Simulation summary

| Formula | System | Functional | Remark | Result |
|---|---|---|---|---|
| Si(111):H (1 H per top Si) | etch step (*Si)GeBr3 + HCl(g) → *SiH + GeBr3Cl(g) (HCl breaking the last Ge-Si back bond), supercell cross-section 1.15 nm² | HSE06-D3(BJ)//r²SCAN+rVV10 | its k-points omit Γ, so the gap may be too wide | vacuum-referenced energy of the slab's lowest unoccupied state after reaction and desorption of any volatile product -3.42 eV |
| otherwise H-terminated Si(001)-(2×1) | reaction F* + H* → HF(g) (recombinative desorption) at the two atoms of one dimer (Si-F and Ge-H), slab area 2.36 nm² per cell | r²SCAN+rVV10 | its k-points omit Γ, so the gap may be too wide | E_LUMO − E_vac of the slab after reaction, with any gaseous byproduct removed -4.06 eV |
| a-SiO₂ slab carrying 1.4 free OH per nm² of surface | etch step (*O)2SiF2 + HF(g) + HF(g) → (*O)SiF3 + *OH + HF(g) (HF breaking the Si-O back bond, with a second HF as the proton's relay; once the site has reacted with 1 HF), Si site with initial bond lengths Si-F 1.58, 1.58 Å and Si-O 1.59, 1.60 Å, breaking the 1.60 Å bond, 1.45 nm² cell | HSE06-D3(BJ)//r²SCAN+rVV10 | one patch of a glass that a learned potential made; one site of one small amorphous model; the surface is metastable, as it has a lower form | vacuum-referenced energy of the slab's lowest unoccupied state after reaction and desorption of any volatile product -1.99 eV |
| Ge(110):H (1 H per top Ge) | etch step (*Ge)(*GeH)2GeH + MeOH(g) → (*Ge)(*GeH)2Ge(OCH3) + H2(g) (MeOH replacing H), supercell cross-section 1.36 nm² | r²SCAN+rVV10 | its k-points omit Γ, so the gap may be too wide | vacuum-referenced energy of the slab's lowest unoccupied state after reaction and desorption of any volatile product -2.71 eV |
| β-Si₃N₄(0001) with OH and NH coverages of 6.0 and 6.0 nm⁻² | etch step (*N)2(*NH)Si(OH) + HCl(g) → (*N)2(*NH)SiCl + H2O(g) (HCl replacing OH), supercell cross-section 1.50 nm² | HSE06-D3(BJ)//r²SCAN+rVV10 | one edge is a state of the slab's back; the surface is metastable, as it has a lower form | vacuum-referenced energy of the slab's lowest unoccupied state after reaction and desorption of any volatile product -2.20 eV |